Relaxed structures from a DFT study of Se on O's site in Ga2O3 (C2/m)

They can include metastable forms and reference structures, such as a clean host or a free molecule. Learned potentials proposed many of the starting structures, and made any amorphous part.

A periodic cell (Ga68O101Se), relaxed in HSE06:
170
Lattice="-3.3507 -4.5598 -11.2842 -1.3888 -12.1593 5.641 -10.8679 6.0797 -5.6454" pbc="T T T"
Ga -13.525 1.525 -15.272
O -13.067 -4.562 -13.498
O -13.086 -1.516 -13.502
O -13.077 1.515 -13.497
Ga -10.184 -3.058 -12.95
Ga -10.189 -0.02 -12.946
O -9.18 -4.577 -12.69
O -9.197 -1.538 -12.658
Ga -13.424 -3.032 -12.351
Ga -13.41 -6.078 -12.342
Ga -13.429 -0.001 -12.339
O -11.514 -6.078 -11.669
O -5.372 -4.557 -11.686
O -11.544 -3.029 -11.671
O -11.533 -0.006 -11.655
O -7.413 -6.079 -11.078
O -13.57 -7.592 -10.932
O -13.578 -4.567 -10.933
O -7.439 -3.053 -10.927
O -13.583 -1.518 -10.93
Ga -5.514 -6.081 -10.276
Ga -11.724 -4.542 -10.258
Ga -5.528 -3.025 -10.27
Ga -11.692 -1.515 -10.255
Ga -11.696 1.516 -10.254
Ga -11.682 -10.649 -10.236
Ga -11.721 -7.62 -10.248
O -9.82 -7.657 -10.001
Ga -8.915 -6.082 -10.01
O -3.612 -6.08 -9.957
O -9.822 -4.508 -10.011
O -9.78 -1.521 -9.919
O -9.786 1.514 -9.918
Ga -8.77 -9.127 -9.607
Ga -8.777 -3.037 -9.619
Ga -8.796 -0.002 -9.632
O -12.03 -12.169 -9.078
O -12.041 -9.134 -9.08
O -5.764 -7.631 -9.125
O -12.003 -6.08 -9.095
O -5.768 -4.53 -9.13
O -12.044 -3.029 -9.09
O -5.886 -1.516 -9.092
O -12.037 0.001 -9.091
O -12.022 3.041 -9.103
Se -7.851 -6.085 -7.996
O -8.326 -12.202 -7.85
O -8.321 0.035 -7.864
O -8.344 -9.199 -7.825
O -8.347 -2.969 -7.839
Ga -5.446 -10.644 -7.302
Ga -11.578 -9.145 -7.311
Ga -5.466 -7.598 -7.299
Ga -11.553 -6.082 -7.318
Ga -5.463 -4.561 -7.306
Ga -11.582 -3.02 -7.318
Ga -5.438 -1.518 -7.316
Ga -11.576 0.012 -7.319
Ga -11.555 3.045 -7.333
O -4.451 -12.163 -7.019
O -10.589 -10.663 -7.009
O -4.463 -9.123 -7.01
O -10.59 -7.621 -7.018
O -4.47 -6.079 -7
O -10.592 -4.542 -7.023
O -4.455 -3.038 -7.021
O -10.589 -1.504 -7.019
O -10.575 1.524 -7.04
O -10.564 4.559 -7.044
Ga -8.676 -13.708 -6.685
Ga -8.67 -10.707 -6.688
Ga -2.546 -3.043 -6.706
Ga -8.667 -1.46 -6.702
Ga -8.669 1.536 -6.689
Ga -8.718 -7.742 -6.558
Ga -8.72 -4.424 -6.57
O -6.777 -13.688 -6.014
O -6.781 -10.668 -5.996
O -12.915 -9.131 -6.018
O -12.894 -6.081 -6.022
O -6.776 -1.498 -6.016
O -6.775 1.524 -6.008
O -6.739 -7.681 -5.907
O -6.738 -4.485 -5.916
O -8.837 -12.176 -5.282
O -2.712 -4.56 -5.289
O -8.846 -3.008 -5.253
O -2.689 -1.515 -5.314
O -8.829 0.006 -5.298
O -8.828 3.035 -5.283
O -8.845 -9.16 -5.239
O -8.828 -6.083 -5.224
Ga -6.937 -12.159 -4.598
Ga -6.912 -9.128 -4.558
Ga -13.067 -7.602 -4.62
Ga -6.913 -3.035 -4.581
Ga -6.932 0.008 -4.622
Ga -6.946 3.036 -4.591
Ga -6.948 -6.081 -4.548
O -5.004 -15.185 -4.305
O -5.026 -12.157 -4.272
O -11.159 -7.605 -4.282
O -11.156 -4.565 -4.278
O -5.013 -3.027 -4.256
O -11.164 -1.521 -4.272
O -5.026 0.007 -4.29
O -11.135 1.498 -4.307
O -5.01 -9.13 -4.234
O -5.036 -6.083 -4.245
Ga -4.038 -13.673 -3.985
Ga -4.033 -10.647 -3.972
Ga -10.199 -9.131 -3.954
Ga -4.039 -7.599 -3.972
Ga -10.18 -6.086 -3.954
Ga -4.048 -4.562 -3.991
Ga -10.193 -3.039 -3.961
Ga -4.026 -1.508 -4.027
Ga -10.16 -0.012 -3.99
Ga -10.181 3.03 -3.992
O -7.299 -1.511 -3.469
O -7.276 -10.645 -3.431
O -7.288 -7.607 -3.398
O -7.285 -4.548 -3.404
O -7.286 1.511 -3.443
O -3.53 -1.517 -2.278
O -3.571 -13.681 -2.218
O -3.564 -10.643 -2.204
O -9.711 -9.112 -2.198
O -3.582 -7.596 -2.196
O -9.717 -6.085 -2.191
O -3.58 -4.571 -2.217
O -9.712 -3.04 -2.202
O -3.579 1.52 -2.227
Ga -6.818 -10.642 -1.658
Ga -6.846 -1.52 -1.708
Ga -6.819 -7.599 -1.635
Ga -6.819 -4.55 -1.637
O -5.828 -12.162 -1.383
O -5.831 -9.123 -1.362
O -5.836 -6.074 -1.351
O -11.957 -4.558 -1.396
O -5.827 -3.019 -1.392
Ga -3.915 -12.163 -1.061
Ga -3.889 -3.034 -1.116
Ga -3.891 -0.011 -1.117
Ga -3.922 -9.119 -1.049
Ga -10.053 -7.598 -1.032
Ga -3.93 -6.076 -1.036
Ga -10.055 -4.566 -1.048
O -2.04 -9.114 -0.362
O -2.041 -6.077 -0.366
O -8.181 -4.572 -0.366
O -2.024 -3.042 -0.399
O -8.165 -7.603 -0.349
O -4.084 -10.641 0.353
O -4.092 -7.6 0.368
O -10.216 -6.082 0.361
O -4.086 -4.55 0.367
Ga -2.199 -10.642 1.033
Ga -2.182 -4.58 1.023
Ga -2.208 -7.603 1.051
O -6.424 -9.121 1.367
O -6.421 -6.084 1.381
Ga -5.429 -10.634 1.641
Ga -5.435 -7.604 1.662
O -2.533 -12.161 2.182
O -2.539 -9.127 2.199
O -2.543 -6.087 2.204
Ga -2.069 -12.16 3.954
Ga -2.087 -9.123 3.973
